DFT results

According to PBE+D3, BaSe2 (space group I4/mmm, #139) has a lowest Γ-point phonon frequency excluding acoustic modes (imaginary reported as negative) of 55.45 cm⁻¹.

At the GGA-PBE level, hexagonal MoP shows a lowest Γ-point phonon frequency excluding acoustic modes (imaginary reported as negative) of 392.1 cm⁻¹.

At the GGA-PBEsol level, LuCu2Li (space group Fm-3m) shows a lowest Γ-point phonon frequency excluding acoustic modes (imaginary reported as negative) of 91.49 cm⁻¹.

At the r²SCAN level, hexagonal K3Sb (P = 1.5 GPa) shows a lowest Γ-point phonon frequency excluding acoustic modes (imaginary reported as negative) of 40.71 cm⁻¹.

According to GGA-PBEsol, Pb2SeTe (space group P4/mmm, #123) has a lowest Γ-point phonon frequency excluding acoustic modes (imaginary reported as negative) of -32.37 cm⁻¹.

According to GGA-PBEsol, S2SeZn3 (space group P3m1, #156) ((0001) in-plane biaxial strain of +1.2%) has a lowest Γ-point phonon frequency excluding acoustic modes (imaginary reported as negative) of 33.19 cm⁻¹, a mean high-frequency relative permittivity of 6.551 and a direction-averaged n(0) of 2.560.

At the GGA-PBE level, SnSiC2 (space group P63mc) (-1.6% biaxial strain in the (0001) plane) shows a lowest Γ-point phonon frequency excluding acoustic modes (imaginary reported as negative) of 81.61 cm⁻¹.

According to LDA, AgCu2In (space group P4/mmm, #123) has a lowest Γ-point phonon frequency excluding acoustic modes (imaginary reported as negative) of 56.40 cm⁻¹.

According to MACE-MPA-0 (machine-learned potential), Au3Ni3Sn2 (space group P-6m2, #187) has a lowest Γ-point phonon frequency excluding acoustic modes (imaginary reported as negative) of 34.62 cm⁻¹.

At the PET-OMat-S (machine-learned potential) level, CsCl-type LiAg (space group Pm-3m) (+2% uniaxial strain along [110], other dimensions held) shows a lowest Γ-point phonon frequency excluding acoustic modes (imaginary reported as negative) of 287.4 cm⁻¹.

At the SevenNet-0 (machine-learned potential) level, CoFe2MnNi4 (space group Pmmm, #47) shows a lowest Γ-point phonon frequency excluding acoustic modes (imaginary reported as negative) of 105.6 cm⁻¹.

At the AM05 level, F3In (space group R-3c, #167) (P = 15 GPa) shows a lowest Γ-point phonon frequency excluding acoustic modes (imaginary reported as negative) of -33.72 cm⁻¹.